Crystal & Case & Method & Remark & Result \\
\hline
gaseous Mo(CO)2(NO) & name: dicarbonyl(nitrosyl)molybdenum & PBE0-D3(BJ)//ωB97X-D3(BJ) & not checked against measurements; the double hybrid and the other functionals disagree & vertical ionization energy 7.21 eV; adiabatic electron affinity (AEA) 1.66 eV; anion VDE 2.04 eV \\
gaseous SnCl(OEt) & name: chloro(ethoxo)tin & CCSD(T)//ωB97X-D3(BJ) & not checked against measurements & vertical ionization energy 10.00 eV; adiabatic ionisation potential (AIP) 9.38 eV; vertical electron affinity 0.82 eV; adiabatic electron affinity (AEA) 1.05 eV; anion VDE 1.24 eV \\
gaseous TiCl4(AsH3) & name: (arsine)tetrachlorotitanium & PBE0-D3(BJ)//ωB97X-D3(BJ) & not checked against measurements & vertical ionization energy 9.83 eV; adiabatic ionisation potential (AIP) 9.20 eV; vertical electron affinity 2.31 eV; adiabatic electron affinity (AEA) 2.80 eV; anion VDE 3.16 eV \\
gaseous TiCl4(OMe2) & name: tetrachloro(dimethyl ether)titanium & B2GP-PLYP-D3(BJ)//ωB97X-D3(BJ) & not checked against measurements & vertical ionization energy 10.68 eV; adiabatic ionisation potential (AIP) 9.63 eV; vertical electron affinity 1.95 eV; adiabatic electron affinity (AEA) 2.48 eV; anion VDE 2.85 eV \\
gaseous SiCpMe & name: (cyclopentadienyl)(methyl)silicon & ωB97M-V//ωB97X-D3(BJ) & not checked against measurements & vertical ionization energy 8.00 eV; adiabatic ionisation potential (AIP) 7.12 eV; electron affinity (adiabatic, anion rearranged) 0.19 eV; anion VDE (rearranged anion structure) 0.81 eV \\
gaseous CH2(SiH3)2 & name: 1,3-disilapropane & CCSD(T)//ωB97X-D3(BJ) & - & vertical ionization energy 11.07 eV; adiabatic ionisation potential (AIP) 10.03 eV \\
gaseous FNO & name: nitrosyl fluoride & CCSD(T)//ωB97X-D3(BJ) & not checked against measurements & vertical ionization energy 13.02 eV; adiabatic ionization energy (AIE) with the cation as a loose complex of fragments 11.68 eV; vertical electron affinity 0.14 eV; adiabatic electron affinity with substantial bond lengthening in the anion 1.19 eV; vertical detachment energy (VDE) of the highly stretched anion 2.06 eV \\
gaseous HfCl4(py) & name: tetrachloro(pyridine)hafnium & B2GP-PLYP-D3(BJ)//ωB97X-D3(BJ) & not checked against measurements & vertical ionization energy 10.59 eV; adiabatic ionisation potential (AIP) 9.49 eV; vertical electron affinity 0.75 eV; adiabatic electron affinity (AEA) 1.33 eV; anion VDE 2.02 eV \\
gaseous GeH2(NH2) & name: amidodihydridogermanium & PBE0-D3(BJ)//ωB97X-D3(BJ) & not checked against measurements & vertical ionization energy 7.81 eV; adiabatic ionisation potential (AIP) 6.89 eV; vertical electron affinity 0.54 eV; adiabatic electron affinity (AEA) 1.30 eV; anion VDE 2.09 eV \\
gaseous SiF3(NEtMe) & name: (ethylmethylamino)trifluorosilane & PBE0-D3(BJ)//ωB97X-D3(BJ) & not checked against measurements & vertical ionization energy 9.24 eV; adiabatic ionisation potential (AIP) 8.65 eV \\
gaseous dmae & name: 2-dimethylaminoethoxyl radical & B2GP-PLYP-D3(BJ)//ωB97X-D3(BJ) & not checked against measurements & vertical ionization energy 8.21 eV; adiabatic ionization potential with rearrangement of the cation 4.72 eV; vertical electron affinity 1.59 eV; anion VDE 2.04 eV \\
gaseous BaMe & name: methylbarium & r²SCAN-D4//ωB97X-D3(BJ) & not checked against measurements & vertical ionization energy 4.62 eV; adiabatic ionisation potential (AIP) 4.59 eV; vertical electron affinity 0.62 eV; adiabatic electron affinity (AEA) 0.64 eV; anion VDE 0.64 eV \\
gaseous Zr(OtBu)3 & name: tris(tert-butoxo)zirconium & PBE0-D3(BJ)//ωB97X-D3(BJ) & not checked against measurements & vertical ionization energy 5.79 eV; adiabatic ionisation potential (AIP) 5.50 eV; vertical electron affinity 0.16 eV; adiabatic electron affinity (AEA) 0.24 eV; anion VDE 0.26 eV \\
gaseous VOF2 & name: difluorooxovanadium & ωB97M-V//ωB97X-D3(BJ) & not checked against measurements; unsure, as CCSD(T) disagrees & vertical ionization energy 10.92 eV \\
gaseous SnF(OH)2 & name: fluorodihydroxotin & r²SCAN-D4//ωB97X-D3(BJ) & not checked against measurements & vertical ionization energy 9.54 eV; adiabatic ionisation potential (AIP) 8.78 eV; vertical electron affinity 2.39 eV; adiabatic electron affinity (AEA) 3.17 eV; anion VDE 3.65 eV \\
gaseous PtMe & name: methylplatinum & ωB97M-V//ωB97X-D3(BJ) & not checked against measurements; spin-contaminated & vertical ionization energy 8.82 eV \\